Crystal, Space group, Functional, Remark, Hole mass (harmonic mean over directions) [m_e]
MgAl2Se2Te2, C2, DFT (LDA), doubtful, 0.356